DFT results

Formula  Space group  System  Theory  Remark  Result  lab value
rhombohedral KO3Br  R3m  (11-20) face, 14.8 Å thick film  PBEsol  -  E_surf 0.16 J/m²  -
tetragonal LaOF  -  neutral La_i defect, 24-atom host supercell  PBE  -  total spin moment per cell 1 μB; maximum local spin moment 0.510 μB  -
cubic ordered Sn0.375Si0.625  P-43m  neutral V_Si defect (next to 4 Si), Sn-rich limit, 32-atom supercell  PBE  -  defect formation enthalpy ΔHf 3.67 eV  -
rhombohedral IrCo  R-3m  neutral V_Co defect, biaxially strained by -1.5% in the (0001) plane ({111} in cubic notation), cell of 32 atoms  PBE  not the ground state  density of states within about 0.4 eV of the Fermi energy 1.419 states/eV per atom; electron spin polarization in an energy window around EF -13.64 %; total spin moment per cell 24.32 μB; maximum local spin moment 1.536 μB  -
rutile CrO2  -  Ga_Cr defect, substituted fraction x = 1/8  PBEsol  -  substitution energy 1.26 eV  -
α-GeTe  R3m  (11-20) surface, 6.2 Å film  PBEsol  -  conduction band minimum below the vacuum level 4.38 eV  GeTe (R3m): electron affinity 4.2 eV (2e+20 carriers per cm³, from Al-Al2O3-GeTe junction, tunnelling)
TiRuGe  -  (001) slab, ≈12-Å-thick layer with the outermost Ti substituted by Ta, indices in the ordered crystal's lattice basis  LDA  -  vacuum work function 3.98 eV  -
tetragonal CuAlGeSe4  I-4  Zn_Al defect, substituted fraction x = 1/5  PBEsol  -  unit-cell parameter a 5.435 Å; c-axis length 10.71 Å; doped-site bond distance d_avg, averaged over the 4 nearest neighbours 2.441 Å; change in average atomic volume -0.535 %  -
BeGeAs2  R3m  -  RPBE  -  density of states within about 0.2 eV of the Fermi energy 0.043 states/eV per atom  -
LaAu  Cmcm  neutral H interstitial, under -0.5% of biaxial strain in the (001) plane, 24-atom cell, La-rich  r2SCAN  -  defect formation enthalpy ΔHf -0.48 eV  -
trigonal Fe6Sn3SiGe2  P3m1  -  PBEsol  -  density of states within about 0.4 eV of the Fermi energy 0.889 states/eV per atom; electron spin polarization in an energy window around EF -48.50 %; maximum local spin moment 1.454 μB; formation energy referenced to the P-6m2 phases of Fe2SnGe and Fe2SnSi -6.710 meV atom⁻¹  -
tetragonal Hf2PtCu  P4/mmm  (110) face, 4.7 Å thick film  PBE  -  mean nearest-neighbour (NN) spacing 2.691 Å; slab thickness d between the centres of the outermost atoms 2.355 Å; minimum interatomic distance 2.683 Å  -
Ta2WMo2  C2/m  (100) surface, 6.5 Å film  r2SCAN  -  density of states within about 0.2 eV of the Fermi energy 1.107 states/eV per atom  -
rhombohedral Ti4CN3  R-3m  (11-20) face, 6.0 Å thick film  PBEsol  -  E_surf 3.24 J/m²  -
trigonal ordered Mg0.5Hg0.5O  P3m1  (11-20) face, 5.1 Å thick film  PBEsol  -  valence band maximum below the vacuum level 5.81 eV  -
monoclinic ordered In0.5Ga0.5Se  Pm  ultrathin sheet, 1L  HSE06@PBE  -  theoretical band gap 2.39 eV  -